Calculated properties

Experiment gives LiAlH4 (P21/c) a density of 917 kg/m³ (298 K) and a cohesive energy of 1472.7 kJ/mol (298 K).
Q: What does r2SCAN meta-GGA give for LiAlH4 [I41/a]?
A: The mass density is 1.18 g/cc, the energy relative to the most stable decomposition products is 35 meV/atom and the cohesive energy per atom is 2.61 eV per atom.

Q: What does r²SCAN+rVV10 give for Cs4SnSiP4 [C2]?
A: The mass density is 3.44 g/cc, the energy relative to the most stable decomposition products is 170 meV/atom and the cohesive energy per atom is 2.98 eV per atom.

Task: estimate the r2SCAN meta-GGA result for LaNiSiH [P3m1].
Answer: mass density 5.86 g/cc, cohesive energy per atom 4.56 eV per atom and Fermi-level density of states 0.577 per eV per atom

Q: What does r2SCAN meta-GGA give for lanthanum dichloride [I4/mmm]?
A: The mass density is 4.42 g/cc, the energy relative to the most stable decomposition products is 54 meV/atom, the cohesive energy per atom is 4.61 eV per atom and the Fermi-level density of states is 0.30 per eV per atom.

Task: estimate the r²SCAN+rVV10 result for Rb4Pt2In [R-3m].
Answer: mass density 5.07 g/cc, energy relative to the most stable decomposition products 204 meV/atom, cohesive energy per atom 2.62 eV per atom and Fermi-level density of states 0.54 per eV per atom

Q: What does DFT (PBE) give for ZrCuSi [P63/mmc]?
A: The mass density is 6.35 g/cc, the energy relative to the most stable decomposition products is 42 meV/atom, the cohesive energy per atom is 5.40 eV per atom and the Fermi-level density of states is 0.44 per eV per atom.

Task: estimate the r²SCAN+D4 result for Te2O3F2 [P-1].
Answer: mass density 5.61 g/cc and energy relative to the most stable decomposition products -18 meV/atom

Experiment gives PbGeO3 (phase not stated) a density of 6.54 g/cm³ (single crystal).
Q: What does r2SCAN meta-GGA give for PbGeO3 [Pm-3m]?
A: The mass density is 9.61 g/cc, the energy relative to the most stable decomposition products is 177 meV/atom and the cohesive energy per atom is 4.51 eV per atom.

Experiment gives ZnSnP2 (I-42d) a density of 4.52 g/cm³ (chalcopyrite, 298 K, X-ray).
Task: estimate the r²SCAN+rVV10 result for chalcopyrite-type zinc tin phosphide.
Answer: mass density 4.57 g/cc, energy relative to the most stable decomposition products -32 meV/atom and cohesive energy per atom 3.33 eV per atom

Task: estimate the r2SCAN meta-GGA result for LaPdIn4 [Cmcm].
Answer: mass density 8.08 g/cc, energy relative to the most stable decomposition products -14 meV/atom, cohesive energy per atom 3.57 eV per atom and Fermi-level density of states 0.32 per eV per atom

Task: estimate the r²SCAN+rVV10 result for Y2C electride [R-3m].
Answer: mass density 4.58 g/cc, energy relative to the most stable decomposition products -66 meV/atom, cohesive energy per atom 5.89 eV per atom and Fermi-level density of states 0.41 per eV per atom

Task: estimate the r2SCAN meta-GGA result for FrBaRhH6 [F-43m].
Answer: mass density 5.13 g/cc and energy relative to the most stable decomposition products 28 meV/atom

Task: estimate the r2SCAN meta-GGA result for Y4PtZn3 [Im-3m].
Answer: mass density 7.04 g/cc, energy relative to the most stable decomposition products 17 meV/atom, cohesive energy per atom 3.95 eV per atom and Fermi-level density of states 0.75 per eV per atom

Task: estimate the rev-vdW-DF2 result for (HF)3(NO2F) [P1].
Answer: mass density 1.64 g/cc and energy relative to the most stable decomposition products 10 meV/atom

Task: estimate the r2SCAN meta-GGA result for Y4NiCu3Si4 [P-6m2].
Answer: mass density 5.37 g/cc, energy relative to the most stable decomposition products 4 meV/atom, cohesive energy per atom 5.05 eV per atom and Fermi-level density of states 0.25 per eV per atom

Q: What does r2SCAN meta-GGA give for cadmium metaarsenate [P-31m]?
A: The mass density is 5.97 g/cc, the energy relative to the most stable decomposition products is -65 meV/atom and the cohesive energy per atom is 4.06 eV per atom.